Simulation summary

crystal  system  functional  remark  result
bare Ru(0001) surface  surface Ru atom (bonded to 9 Ru, and to 2 C and W of the adsorbate; 0.1 Å above the adsorbate-free surface's top heavy atom) beside intact adsorbed W(CO)6, coverage 0.99 per nm²  RPBE ΔSCF on r2SCAN+rVV10 geometries  its lab check passed, but had no case like this; at best metastable, as a reacted form is lower  Ru 3d5/2 XPS peak position on a Fermi-referenced binding-energy scale calibrated with one measured line 279.79 eV; ΔBE(Ru 3d5/2) vs. the substrate peak -0.20 eV
MgZn2-type Pb2K  r2SCAN structure  HSE06 + Boltzmann transport with a constant mean free path  not checked against measurements  transverse orbital magnetoresistance Δρ/ρ at Bλ = 100 T nm (averaged over three axes) 2.4 %; transverse orbital magnetoresistance Δρ/ρ at Bλ = 1000 T nm (averaged over three axes) 58 %; longitudinal orbital magnetoresistance Δρ/ρ at Bℓ = 100 T nm, averaged over three axes 0.73 %; longitudinal orbital magnetoresistance Δρ/ρ at Bℓ = 1000 T nm, averaged over three axes 15 %